Computed values

crystal, space group, functional, remark, result
Y₁₂Ru₃In₂, I4/mmm, r2SCAN, -, formation energy -0.38 eV per atom
BaAu₂AlSe₄, I222, r2SCAN+rVV10, -, nearest neighbours (Al–Se) 2.39 Å; nearest neighbours (Au–Se) 2.50 Å; nearest neighbours (Ba–Se) 3.31 Å
MgZr₂Cu₃, P-3m1, r2SCAN, -, plasma frequency 2.45 eV; rms Fermi velocity 2.68 ×10⁵ m/s; resistivity times mean free path 23.4 ×10⁻¹⁶ Ω m²; lowest plasma frequency 2.31 eV; highest plasma frequency 2.70 eV; resistivity times mean free path along best axis 20.1 ×10⁻¹⁶ Ω m²
NaPbGaF₆, P312, r2SCAN, -, formation energy -2.84 eV per atom
Rb₃AlS₃, C2/m, r2SCAN+rVV10, -, mean Bader charge (Rb) 0.81 e; mean Bader charge (Al) 2.33 e; mean Bader charge (S) -1.58 e
Mn2HfF8, C2/m, r2SCAN+U, -, shear modulus 20.7 GPa; Young's modulus 54.3 GPa; Poisson ratio 0.31; density 5.07 g/cm³; hydrostatic bulk modulus 27.1 GPa; universal anisotropy index 6.5
NaVF₄, P2₁/c, r2SCAN+U, -, field gradient Vzz (Na) -0.69 ×10²¹ V/m²; field gradient's asymmetry (Na) 0.87; quadrupole coupling size (Na) 1.74 MHz; highest NQR line (Na) 0.971 MHz; field gradient Vzz (V) -9.05 ×10²¹ V/m²; field gradient's asymmetry (V) 0.05
VPt₆Sb, P4/mmm, r2SCAN, -, volume 15.8 Å³ per atom
La₅Y, P4/mmm, r2SCAN, -, magnetic moment 0.00 μB per atom
Ag₃VCl₇, Cm, r2SCAN+U+rVV10, -, magnetic moment 0.09 μB per atom
AgNb3O8, Cm, r2SCAN, -, distance to the next valence band 0.22 eV
SrPd₃In₂, P6/mmm, r2SCAN, -, wavelength (dip in reflectance) 400 nm; reflectance (dip in reflectance) 37 %
YHfPt₄Si₂, Amm2, r2SCAN, -, reflectance (450 nm) 50 %; reflectance (550 nm) 50 %; reflectance (633 nm) 47 %; reflectance (650 nm) 47 %
MgMo₂Ir₃, P4/mmm, r2SCAN, "metallic, and in good metals electrons carry most of the heat", bulk over shear modulus 1.73; longitudinal sound speed 5.35 km/s; transverse sound speed 3.06 km/s; mean sound speed 3.40 km/s; Debye temperature 411 K; minimum lattice thermal conductivity 1.1 W/(m K)
V₄NiRu₅, P4/mmm, r2SCAN, -, nearest neighbours (V–Ru) 2.48 Å; nearest neighbours (Ni–Ru) 2.55 Å
Sr₂Zn₂O₂TeS, P3m1, r2SCAN, -, "electrons per atom (filled shells, Zn 3d) 10; band centre from the valence band top (filled shells, Zn 3d) -6.93 eV; electrons per atom (filled shells, O 2p) 5.4; band centre from the valence band top (filled shells, O 2p) -2.78 eV; electrons per atom (filled shells, Te 5s) 1.9; band centre from the valence band top (filled shells, Te 5s) -11.23 eV"
YAu₈In₂, C2/m, r2SCAN, -, formation energy -0.33 eV per atom
NaSr₃BiO₆, R-3c, r2SCAN, -, hole mass (in the ab plane) 3.6 m_e; hole mass (along c) 2.9 m_e
Ta3WIr4, Pmmm, r2SCAN, -, plasma frequency 6.03 eV; rms Fermi velocity 6.42 ×10⁵ m/s; resistivity times mean free path 9.23 ×10⁻¹⁶ Ω m²; lowest plasma frequency 5.31 eV; highest plasma frequency 6.89 eV; resistivity times mean free path along best axis 7.51 ×10⁻¹⁶ Ω m²
TlOsO4, I41/a, r2SCAN, -, plasma frequency 0.26 eV; rms Fermi velocity 0.97 ×10⁵ m/s; resistivity times mean free path 778 ×10⁻¹⁶ Ω m²
double perovskite Sr₂CaOsO₆, -, r2SCAN, -, electron density of states mass 12 m_e; effective density of conduction states at 300 K 1e+21 per cm³; distance to the next conduction band of its spin 0.00 eV; hole mass 6.0 m_e; hole density of states mass 9.0 m_e; effective density of valence states at 300 K 6.7e+20 per cm³
ScHf₃Co₄, Pmmm, r2SCAN, -, resistivity times mean free path along worst axis 16.3 ×10⁻¹⁶ Ω m²; spin polarisation of current 67 %
PaSiB, P-6m2, r2SCAN, -, formation energy -0.59 eV per atom
TaMnSi, Amm2, r2SCAN, -, elastic constant (C44) 122 GPa; elastic constant (C55) 162 GPa; elastic constant (C66) 168 GPa